{"compound": "In5AsSb4 (010)", "space_group": "Cm, monoclinic", "system": "slab thickness = 4.6 Å", "method": "HISS+SOC", "ionisation energy [eV]": 5.4}
{"compound": "manganese gallium silicide Mn2Ga2Si", "space_group": "P-3m1, trigonal", "method": "DFT (r2SCAN)", "formation enthalpy [eV/atom]": -0.2}
{"compound": "Al4Ga2AsP5", "space_group": "P1", "method": "PET-MAD-S 1.6+D3(BJ) (machine-learned potential)", "B0 [GPa]": 81}
{"compound": "cesium vanadium sulfide CsVS2", "space_group": "C2/c, monoclinic", "method": "hybrid DFT (HSE06)", "calculated E_gap [eV]": 1.6}
{"compound": "Cd3HgO4", "space_group": "Pmn21", "system": "(010) surface, 12.7 Å film", "method": "DFT (LDA)", "ionisation energy [eV]": 6.2}
{"compound": "stannite-type Cu2HgSnTe4", "system": "nickel dopant on a mercury site (NiHg), 1 out of 4", "method": "MACE-MPA-0+D3(BJ) (machine-learned potential)", "substitution energy [eV]": 0.2}
{"compound": "Cr3Si-type triniobium aluminide", "system": "arsenic dopant on a niobium site (AsNb), 1 out of 24", "method": "PET-MAD-S 1.6 (machine-learned potential)", "substitution energy [eV]": -0.6}
{"compound": "Hf2Zr4Sn2Ge", "space_group": "Amm2", "method": "SevenNet-0 (machine-learned potential)", "V/N [Å^3/atom]": 22}
{"compound": "hafnium niobium boride HfNb5B4", "space_group": "P4/m, tetragonal", "method": "SCAN", "remark": "doubtful: it includes the strain energy of another functional's geometry", "energy relative to the composition-weighted average of Nb3B2 and Hf3B2 in their P4/mbm forms [meV per atom]": 4.397}
{"compound": "YCd2SbO6", "space_group": "R3", "system": "Sn substituting for Sb, 1 in 4", "method": "DFT (r2SCAN)", "remark": "doubtful", "substitution energy [eV]": 1.8}
{"compound": "Y2AuZn3Ga4", "space_group": "C222", "system": "Al substituting for Ga (site 1 of 3), 1 in 12", "method": "DFT (r2SCAN)", "substitution energy [eV]": 0.0}
{"compound": "Bi2Sb2S3Te3", "space_group": "P2/m", "system": "sheet, 3 layers", "method": "DFT (LDA)", "ionisation energy [eV]": 5.1}
{"compound": "W2SiGe3", "space_group": "Amm2, orthorhombic", "method": "TASK", "average DOS within approximately ±0.4 eV of the Fermi level [states/eV per atom]": 0.292}
{"compound": "potassium sodium phosphide KNa2P", "space_group": "Fm-3m, cubic", "system": "(110) facet, slab thickness = 5.1 Å", "method": "vdW-DF-cx", "electron affinity (EA) [eV]": 2.3}
{"compound": "Sc3GeTe2", "space_group": "C2/c", "method": "PET-OMat-S (machine-learned potential)", "wavenumber of the lowest-lying optical phonon at the Brillouin zone centre (negative if imaginary) [1/cm]": 66.03}
{"compound": "Cu-Al compound Cu3Al5", "space_group": "C2/m, monoclinic", "system": "(100) facet, slab thickness = 13.9 Å", "method": "MS-PBEl", "remark": "doubtful", "average DOS within approximately ±0.2 eV of the Fermi level [states/eV per atom]": 0.348}
{"compound": "sodium lithium rhodium hydride Na2LiRhH6", "space_group": "P-3m1, trigonal", "system": "neutral lithium antisite on the sodium site (LiNa), 60-atom simulation cell", "method": "evGW@r2SCAN", "calculated largest eigenvalue gap in the neighborhood of the Fermi level [eV]": 5.840, "calculated HOMO-LUMO energy gap ΔEHL [eV]": 5.840}
{"compound": "magnesium silver aluminum sulfide Mg2AgAlS4", "space_group": "I-42m, tetragonal", "method": "MACE-MPA-0 (machine-learned potential)", "remark": "without LO-TO splitting", "ω_max(Γ) [1/cm]": 407}
{"compound": "Zr-Pt-Cu-Al compound ZrPtCuAl", "space_group": "F-43m, cubic", "method": "DFT (PBEsol)", "V/N [Å^3/atom]": 16}
{"compound": "VPt2SSe5", "space_group": "Cm, monoclinic", "system": "ultrathin sheet, number of layers: 1", "method": "HSE06+D3(BJ)", "calculated E_gap [eV]": 1.1}
{"compound": "lanthanum indium telluride La5InTe4", "space_group": "I4/m, tetragonal", "system": "neutral tellurium-site vacancy (VTe), 30-atom simulation cell", "method": "DFT (r2SCAN)", "average outward relaxation of the first-neighbor shell around the defect [Å]": -0.030, "largest displacement of a host atom [Å]": 0.051}
{"compound": "Ti2AlC MAX phase", "method": "r2SCAN+SOC", "average DOS within approximately ±0.4 eV of the Fermi level [states/eV per atom]": 0.368}
{"compound": "barium palladium copper silicide BaPdCuSi", "space_group": "R3m, rhombohedral", "system": "(11-20) facet, slab thickness = 8.4 Å", "method": "DFT (PBEsol)", "surface formation energy [J/m²]": 1.0}
{"compound": "silver copper indium sulfide Ag2CuInS4", "space_group": "I-4, tetragonal", "system": "(100) facet, slab thickness = 11.2 Å", "method": "DFT (r2SCAN)", "average nearest-neighbor distance [Å]": 2.319, "film thickness t from the outermost nuclear positions [Å]": 11.83, "min. internuclear distance [Å]": 2.066}
{"compound": "Ga3Al3As5Sb", "space_group": "Pm, monoclinic", "system": "neutral arsenic-site vacancy (VAs) (site 2 of 5), 24-atom simulation cell", "method": "DFT (r2SCAN)", "average outward relaxation of the first-neighbor shell around the defect [Å]": -0.188, "largest displacement of a host atom [Å]": 0.675}
{"compound": "Sc-Ru-Zn compound Sc4RuZn", "space_group": "P4/mmm, tetragonal", "method": "r2SCAN+D3(BJ)", "V/N [Å^3/atom]": 20}
{"compound": "Mn-Fe-Pt-Ni compound Mn4FePtNi4", "space_group": "P4/m, tetragonal", "method": "DFT (PBEsol)", "B0 [GPa]": 174}
{"compound": "lanthanum nickel nitride La2NiN2", "space_group": "I4/mmm, tetragonal", "system": "neutral nickel-site vacancy (VNi), 25-atom simulation cell", "method": "r2SCAN+rVV10", "average DOS within approximately ±0.4 eV of the Fermi level [states/eV per atom]": 0.367}
{"compound": "Pb4Cd2Se3Te3", "space_group": "Cm, monoclinic", "system": "neutral tellurium-site vacancy (VTe) (site 3 of 3), 36-atom simulation cell", "method": "hybrid DFT (HSE06)", "calculated largest eigenvalue gap in the neighborhood of the Fermi level [eV]": 0.498, "calculated HOMO-LUMO energy gap ΔEHL [eV]": 0.498}
{"compound": "B2 PdCu", "space_group": "Pm-3m", "system": "Re substituting for Pd, 1 in 16", "method": "DFT (LDA)", "remark": "doubtful", "average DOS within approximately ±0.4 eV of the Fermi level [states/eV per atom]": 0.798}
{"compound": "Ru-Al compound Ru2Al3", "space_group": "I4/mmm, tetragonal", "system": "bismuth dopant on a ruthenium site (BiRu), 1 out of 10", "method": "SCAN", "remark": "doubtful: it includes the strain energy of another functional's geometry", "substitution energy [eV]": 5.1}
{"compound": "AsSe2", "space_group": "C2/m, monoclinic", "method": "HSE06+D3", "mean interlayer distance [Å]": 5.401}